1. orthorhombic C2H3N (methyl cyanide) [Cmc2_1, No. 36], pressurized to 3 GPa: rVV10 volume 8.2 Å³ per atom
2. HI3 [P21/m]: rev-vdW-DF2 volume 36.3 Å³ per atom
3. monoclinic Rb2NiPbO4 [P2/m, No. 10]: PBEsol (remark: doubtful: the gap is so narrow that the bands may be inverted) electron effective mass 0.44 electron masses
4. triclinic C6H4ClN3 [P-1, No. 2], pressurized to 0.5 GPa: rVV10 electron effective mass 3.48 electron masses